First-principles data

compound & space group & system & method & result \\
\hline
La2Ag3Cu3Al4 & Amm2 & +0.8% uniaxial strain along [010] & DFT-PBE & electronic DOS in a window of about ±0.4 eV centered on the Fermi energy 0.458 states/eV per atom; elastic strain energy 0.403 meV/atom; uniaxial normal stress (compression negative) 0.790 GPa \\
CN$_2$NbW$_2$ & Pm & - & rev-vdW-DF2 & electronic DOS in a window of about ±0.4 eV centered on the Fermi energy 0.378 states/eV per atom \\
Co$_5$Ir$_5$Ru$_2$ & P3m1 & biaxially strained by +3% in the (10$\bar{1}$0) plane & DFT-PBEsol & electronic DOS in a window of about ±0.4 eV centered on the Fermi energy 1.231 states/eV per atom; DOS spin polarization near E$_F$ -3.82 %; largest single-site spin moment (m$_{max}$) 1.793 Bohr magnetons; elastic strain energy 37.46 meV/atom; average in-plane stress (tensile positive) 14.84 GPa \\
NiO & P4/nmm & - & DFT (LDA) & electronic DOS in a window of about ±0.4 eV centered on the Fermi energy 0.767 states/eV per atom \\